Calculated properties

SiN(CH3)2 adsorbed on Co/Si-terminated CoSi(100)
functional: optB88-vdW//rev-vdW-DF2
remark: the same calculation in rev-vdW-DF2 missed its lab check
formation energy (against CH4(g), NH3(g), SiH4(g) and H2(g)): 0.74 eV

AlHCp adsorbed on Al-terminated γ-TiAl(110)
functional: RPBE//rev-vdW-DF2
remark: the same calculation in rev-vdW-DF2 missed its lab check
formation energy (against Al(s), CH4(g) and H2(g)): 5.92 eV

O at an interstitial site in amorphous InGaZnO4 formed by cooling at 270 K/ps, at a site where it rests at charge 0 as a peroxide ion, with O bonded to In at 2.17 Å, In at 2.23 Å, In at 2.24 Å, and O bonded to Ga at 1.90 Å, In at 2.25 Å, Fermi level at the conduction band minimum, against ½O2
functional: HISS
remark: a learned potential made the glass; not checked against measurements, and a related check on crystals missed; a single hole may be bound too weakly; one site in one model; a lower form of another sort isn't counted
formation energy (charge -1): -0.29 eV

SiCl3 on Si-terminated tetragonal MoSi2(112) with 7.3 preadsorbed N atoms per nm², 1.24 nm² cell
functional: rev-vdW-DF2
remark: this method missed its lab check on clean surfaces; the surface itself rearranges; the layer rearranges into a lower form than its reference; may include a further rebuilding of the surface
formation energy (against HCl(g), SiH4(g) and H2(g)): -3.10 eV

surface-bound CCHCHC on aluminum-terminated θ-CuAl2(001)
functional: r2SCAN+rVV10//rev-vdW-DF2
remark: the same calculation in rev-vdW-DF2 missed its lab check
formation energy (against CH4(g) and H2(g)): 6.07 eV

interstitial O in amorphous Ga-Zn oxide (Ga:Zn = 1:2), at a site where it rests at charge 0 as a peroxide ion, with O bonded to Zn at 1.97 Å, Zn at 2.04 Å, Zn at 2.20 Å, and O bonded to Zn at 2.01 Å, Ga at 2.20 Å, Zn at 2.50 Å, Fermi level at the conduction band minimum, against ½O2
functional: HSE06 (relaxed in HSE06)
remark: a learned potential made the glass; not checked against measurements, and a related check on crystals missed; one site in one model
formation energy (charge 0): 0.41 eV
formation energy (charge -1): -0.23 eV

SiH3 adsorbed on Si-terminated NiSi2(111) precovered with 3.3 (EtCp) per nm², 1.54 nm² cell
functional: r2SCAN+rVV10//rev-vdW-DF2
remark: the same calculation in rev-vdW-DF2 missed its lab check on clean surfaces; the layer has a lower arrangement that the search missed; the search may have missed a lower arrangement of the layer
formation energy (against SiH4(g) and H2(g)): -0.31 eV

CH2CHCH2 adsorbed on the Ir(111) surface precovered with 3.7 × 10^14 CH3C/cm², 1.61 nm² cell
functional: rev-vdW-DF2
remark: this method missed its lab check on clean surfaces
formation energy (against CH4(g) and H2(g)): 1.95 eV

Al(N(CH3)2)2Cp adsorbed on Al-terminated Al3Ti(110)
functional: RPBE//rev-vdW-DF2
remark: the same calculation in rev-vdW-DF2 missed its lab check
formation energy (against Al(N(CH3)2)2Cp(g)): -0.74 eV
formation energy (against Al(s), CH4(g), NH3(g) and H2(g)): 10.23 eV

Ru(C2H4) on the (10-11) surface of ruthenium
functional: r2SCAN+rVV10//rev-vdW-DF2
remark: the same calculation in rev-vdW-DF2 missed its lab check
formation energy (against Ru(s), CH4(g) and H2(g)): 1.68 eV

an O vacancy holding one H in amorphous In-Zn oxide (In:Zn = 1:2), mean over sites, Fermi level at the conduction band minimum, against ½O2 and ½H2
functional: HISS
remark: a learned potential made the glass; not checked against measurements; some of its traps are shallow in r2SCAN, and may ionise in a larger cell
formation energy (charge -1): 4.59 eV

Rh(cyclo[C(CHCH3)CHCHCHCH])(cod) adsorbed on Rh(111), cod: 1,5-cyclooctadiene
functional: r2SCAN+rVV10//rev-vdW-DF2
remark: the same calculation in rev-vdW-DF2 missed its lab check; some starts fell apart, so it may be short-lived; the slab's lower magnetic state isn't used
formation energy (against Rh(s), CH4(g) and H2(g)): 13.43 eV

CH3NCH on the (111) surface of molybdenum
functional: rev-vdW-DF2
remark: this method missed its lab check
formation energy (against CH4(g), NH3(g) and H2(g)): 1.23 eV

Mo((CH3)3CNH)N adsorbed on Mo/N-terminated β-Mo2N(001)
functional: rev-vdW-DF2
remark: this method missed its lab check
formation energy (against Mo(s), CH4(g), NH3(g) and H2(g)): 1.97 eV

F on O's site in amorphous In-Ga-Zn oxide (In:Ga:Zn = 3:1:2), at an O site originally bonded to In at 2.08 Å, In at 2.16 Å, In at 2.20 Å, In at 2.28 Å, Fermi level at the conduction band minimum, against ½F2 and ½O2
functional: DD-PBE0
remark: a learned potential made the glass; not checked against measurements; one site in one model
formation energy (charge +1): -0.22 eV
formation energy (charge -1): 0.35 eV

one added water molecule (whole or as two hydroxyls) in amorphous In-Zn oxide (In:Zn = 5:1), at a site beside a void where it rests at charge 0 as two hydroxyls, with O bonded to In at 2.17 Å, In at 2.30 Å, In at 2.34 Å, and O bonded to In at 2.17 Å, In at 2.32 Å, In at 2.58 Å, Fermi level at the conduction band minimum, against water vapour
functional: r2SCAN meta-GGA
remark: a learned potential made the glass; not checked against measurements, and a related check on crystals missed; without dispersion; one site in one model
formation energy (charge 0): -1.12 eV

SiBr2CH3/C54-TiSi2(111) (Si-terminated)
functional: r2SCAN+rVV10//rev-vdW-DF2
remark: the same calculation in rev-vdW-DF2 missed its lab check
formation energy (against CH4(g), SiH4(g), HBr(g) and H2(g)): -2.26 eV

oxygen interstitial (O_i) in a-In-Ga-Zn-O with In:Ga:Zn = 1:1:4, at a site where it rests at charge 0 as a peroxide ion, with O bonded to Zn at 2.09 Å, Zn at 2.48 Å, In at 2.58 Å, and O bonded to Zn at 2.07 Å, In at 2.20 Å, In at 2.23 Å, Fermi level at the conduction band minimum, against ½O2
functional: HSE06 hybrid DFT
remark: a learned potential made the glass; not checked against measurements, and a related check on crystals missed; one site in one model
formation energy (charge 0): 1.21 eV
formation energy (charge -2): -0.73 eV

PH on CsCl-structured RuSi(110), mixed Ru/Si termination
functional: rev-vdW-DF2
remark: this method missed its lab check
formation energy (against PH3(g) and H2(g)): -0.90 eV

a-In-Ga-O (In:Ga = 1:1) containing an O_i defect, at a site where it rests at charge 0 as a peroxide ion, with O bonded to Ga at 1.93 Å, and O bonded to Ga at 1.87 Å, Ga at 1.91 Å, Fermi level at the conduction band minimum, against ½O2
functional: HISS
remark: a learned potential made the glass; not checked against measurements, and a related check on crystals missed; one site in one model
formation energy (charge 0): 1.27 eV
formation energy (charge -2): -1.41 eV

N_O in a-In2O3, at an O site originally bonded to In at 2.04 Å, In at 2.05 Å, In at 2.10 Å, Fermi level at the conduction band minimum, against ½N2 and ½O2
functional: r2SCAN meta-GGA
remark: a learned potential made the glass; not checked against measurements, and a related check on crystals missed; a single hole may be bound too weakly; one site in one model; may include the glass's own relaxation
formation energy (charge 0): 4.53 eV

O vacancy close to the GaN(0001)/Al2O3 interface, 3.2 Å into the amorphous Al2O3 from interface 2, the N face, (000-1), of GaN against Al2O3, at a site bonded to 3 Al, Fermi level at the VBM of GaN, against O2 molecules
functional: HSE06 hybrid DFT
remark: one site in one model; not checked against measurements
formation energy (charge +1): 3.32 eV
formation energy (charge 0): 6.45 eV

N_O in amorphous In-Ga-Zn-O (In:Ga:Zn = 2:1:3), at an O site originally bonded to In at 2.05 Å, Zn at 2.16 Å, In at 2.28 Å, In at 2.29 Å, Fermi level at the conduction band minimum, against ½N2 and ½O2
functional: HSE06 hybrid DFT
remark: a learned potential made the glass; not checked against measurements, and a related check on crystals missed; a single hole may be bound too weakly; one site in one model
formation energy (charge 0): 4.81 eV

N_O in amorphous In-Ga-Zn-O (In:Ga:Zn = 1:4:1), at an O site originally bonded to Ga at 1.82 Å, Ga at 1.83 Å, Zn at 2.02 Å, Fermi level at the conduction band minimum, against ½N2 and ½O2
functional: DD-PBE0
remark: a learned potential made the glass; not checked against measurements, and a related check on crystals missed; one site in one model
formation energy (charge -1): 3.36 eV

NH2* on NiSi(010) (Ni/Si termination, cell with b < a < c)
functional: r2SCAN+rVV10//rev-vdW-DF2
remark: the same calculation in rev-vdW-DF2 missed its lab check
formation energy (against NH3(g) and H2(g)): -1.10 eV

Co(CH3C(O)CHC(CH2)O)(acac)2 adsorbed on Si-terminated CoSi2(111), acac: acetylacetonate
functional: RPBE//rev-vdW-DF2
remark: the same calculation in rev-vdW-DF2 missed its lab check; some starts fell apart, so it may be short-lived
formation energy (against Co(s), CH4(g), H2O(g) and H2(g)): 20.86 eV

oxygen interstitial (O_i) in a-In-Ga-Zn-O with In:Ga:Zn = 4:2:3, at a site where it rests at charge 0 as a peroxide ion, with O bonded to Ga at 1.96 Å, In at 2.19 Å, and O bonded to In at 2.09 Å, Zn at 2.19 Å, In at 2.64 Å, Fermi level at the conduction band minimum, against ½O2
functional: HSE06 (relaxed in HSE06)
remark: a learned potential made the glass; not checked against measurements, and a related check on crystals missed; one site in one model; includes a lasting rearrangement of the glass
formation energy (charge -1): 0.18 eV
formation energy (charge -2): -0.91 eV

V_OH defect (one H inside an O vacancy) in a-In-Ga-Zn-O with In:Ga:Zn = 1:1:2, mean over sites, Fermi level at the conduction band minimum, against ½O2 and ½H2
functional: HSE06 hybrid DFT
remark: a learned potential made the glass; not checked against measurements; some of its traps are shallow in r2SCAN, and may ionise in a larger cell
formation energy (charge -1): 4.31 eV

CH3C(CH3)CH3 adsorbed on (10-11)-oriented ε-TaN terminated by nitrogen atoms
functional: r2SCAN+rVV10//rev-vdW-DF2
remark: the same calculation in rev-vdW-DF2 missed its lab check
formation energy (against CH4(g) and H2(g)): 1.72 eV

an O vacancy near the interface of SiO2 on Si0.75Ge0.25(001) strained to Si, 2.7 Å into the amorphous SiO2 from interface 1, at a site bonded to 2 Si, Fermi level at the VBM of Si0.75Ge0.25, against O2 molecules
functional: HISS
remark: one site in one model; not converged with the cell's size; not checked against measurements
formation energy (charge +2): 9.38 eV

F_O defect in a-In-Zn-O (In/Zn = 2/1), at an O site originally bonded to In at 2.07 Å, In at 2.15 Å, In at 2.23 Å, In at 2.52 Å, Fermi level at the conduction band minimum, against ½F2 and ½O2
functional: HSE06 hybrid DFT
remark: a learned potential made the glass; not checked against measurements; one site in one model
formation energy (charge +1): -1.53 eV

CH2N(CH2)CHC* on the Ni-terminated δ-Ni2Si(100) surface (axes b < a < c)
functional: r2SCAN+rVV10//rev-vdW-DF2
remark: the same calculation in rev-vdW-DF2 missed its lab check
formation energy (against CH4(g), NH3(g) and H2(g)): 6.08 eV